* a-InGaZnO (In:Ga:Zn = 3:1:1), O atom (bonded to 3 In and 1 Ga; 2.90 Å from the defect) at an O vacancy holding one H (charge +1; as H on metal; the missing O was bonded to 3 In; nearest metals In at 2.0 Å, In at 2.1 Å, In at 2.3 Å, Zn at 2.8 Å and Ga at 3.3 Å): LAK on r2SCAN geometries (remark: such values missed their lab check; a learned potential made the glass; includes a lasting rearrangement of the glass) ¹⁷O C_Q 2.96 MHz
* amorphous gallium-zinc oxide (1:5 Ga:Zn), O atom (bonded to 1 Ga and 3 Zn at 1.92 to 2.26 Å), pristine, quenched model 6: r2SCAN with semicore states (remark: such values missed their lab check; a learned potential made the glass) ¹⁷O C_Q 5.68 MHz